First-principles data

Al5Ba5Si (space group #187), point defect La(Ba) (5-fold site), 1 out of 15
functional: DFT-PBEsol
ΔE_sub: -0.43 eV

CrW3 (space group #225), point defect Ni(Cr), 1 out of 8
functional: DFT (LDA)
remark: doubtful: it includes the strain energy of another functional's geometry
ΔE_sub: 0.67 eV

Ti5HfN5 (space group #12), point defect Zr(Hf), 1 out of 4
functional: GAM
remark: doubtful: it includes the strain energy of another functional's geometry
ΔE_sub: 0.21 eV

Cd3S2Se (space group #43), point defect Cl(Se), 1 out of 4
functional: DFT-PBEsol
ΔE_sub: 0.38 eV